Relaxed structures from a DFT study of an ordered alloy with Sb on 1 of 8 As sites in GaAs (F-43m); neutral Ga8As7Sb cell of symmetry F-43m, in shear on (111) along [11-2]

They can include metastable forms, forms that only their symmetry keeps from distorting, and reference structures, such as a clean host or a free molecule. Many lattices were held, and may come from another functional.

The crystal with its guest (Ga8As7Sb), relaxed in r2SCAN with the lattice free:
{"group": "F-43m", "cell": {"a": 11.462}, "sites": [["As", "4d", 0.25, 0.25, 0.75], ["As", "24f", 0, 0, 0.2501], ["Ga", "16e", 0.1205, 0.1205, 0.3795], ["Ga", "16e", 0.1253, 0.1253, 0.8747], ["Sb", "4c", 0.25, 0.25, 0.25]]}
